HSE06 + Boltzmann transport with a constant relaxation time predicts that YCu (Pm-3m, no. 221) (r2SCAN structure) (remark: the same calculation in r2SCAN missed its lab check on Hall coefficients for a constant mean free path) has an ordinary low-field Hall coefficient RH at 295 K (negative for electrons) of 1.06 ×10⁻¹⁰ m³/C.

r2SCAN with spin–orbit coupling + Boltzmann transport with a constant mean free path gives 1T'-molybdenum ditelluride (r2SCAN structure, axes b < a < c) (remark: the same calculation in r2SCAN missed its lab check; without dispersion, so weakly bound layers or chains may lie too far apart; its Fermi surface is small, so slight doping could change this greatly; so anisotropic that a polycrystal's value can lie far from the mean) a direction-averaged ordinary low-field Hall coefficient RH at 295 K (negative for electrons) of -48.7 ×10⁻¹⁰ m³/C.